First-principles data

compound, system, functional, remark, ⁷¹Ga quadrupolar coupling constant C_Q [MHz]
amorphous phase of InGaZnO4 (270 K/ps quench), "Ga atom (bonded to 4 O; 3.60 Å from the defect) at an O vacancy holding one H (charge -1; as H on metal; the missing O was bonded to 2 In and 2 Ga; nearest metals Ga at 1.8 Å, Ga at 2.3 Å, In at 2.5 Å, Zn at 3.4 Å and In at 3.5 Å)", HSE06 on r2SCAN geometries, "such values missed their lab check; a learned potential made the glass; the structure isn't a minimum in HSE06; it may ionize in a larger cell; metals trap two of the electrons, and in HSE06 such forms are almost never as stable as charge +1; includes a lasting rearrangement of the glass", 13.3